DFT results

When Cu5TeS4 [R3m, #160] is calculated with r²SCAN+rVV10, the net magnetic moment μ is 0.00 μB per atom.
When rhombohedral BiFeO3 [R3c] is calculated with r2SCAN, the site magnetic moment (max.) is 3.75 Bohr magnetons, the μ_0M is 0.00 T and the energetic preference for ferromagnetism over the lowest-lying alternative ordering is -280 meV per magnetic atom. As measured, it has an ordered moment of 3.7 μB (perovskite, for Fe, neutron diffraction). As measured, BiFeO3 (rhombohedral R3c) has a saturation magnetisation of 0.0149 T (film, 298 K, weak ferromagnetism, maximum field 30 kOe, substrate contribution subtracted, magnetic hysteresis loop).
When La2MgPtSe5 [I4/mcm, #140] is calculated with r²SCAN+rVV10, the net magnetic moment μ is 0.00 μB per atom.
We ran HSE06 on TlFeTe2 [P21/c, #14] and found that its net magnetic moment μ is 0.00 μB per atom.